Computed values

Compound & Functional & Remark & 0 K bond dissociation energy [eV] \\
\hline
gas-phase dissociation SnH(vinyl) → Sn(vinyl) + H & CCSD(T)//ωB97X-D3(BJ) & not checked against measurements & 2.62 \\
gas-phase dissociation CoCl2(NHMe2) → CoCl2 + HNMe2 & ωB97M-V//ωB97X-D3(BJ) & not checked against measurements & 1.29 \\
dissociation of BH2(CF3) into BH(CF3) and H in the gas phase & CCSD(T)//ωB97X-D3(BJ) & not checked against measurements & 4.56 \\
reaction HfF(NH3)(g) → HfF(g) + NH3(g) & PBE0-D3(BJ)//ωB97X-D3(BJ) & not checked against measurements & 0.95 \\
the gas-phase dissociation TiCl4(AsH3) → TiCl3(AsH3) + Cl & ωB97M-V//ωB97X-D3(BJ) & not checked against measurements & 3.08 \\
dissociation of HfCl(NH2)3 into Hf(NH2)3 and Cl in the gas phase & PBE0-D3(BJ)//ωB97X-D3(BJ) & not checked against measurements & 5.43 \\
reaction RuI(CO)2(g) → RuI(CO)(g) + CO(g) & B2GP-PLYP-D3(BJ)//ωB97X-D3(BJ) & not checked against measurements; a ground state's spin is unsure & 2.37 \\
gas-phase dissociation ZnMe(tBu) → ZnMe + tBu & ωB97M-V//ωB97X-D3(BJ) & not checked against measurements & 2.55 \\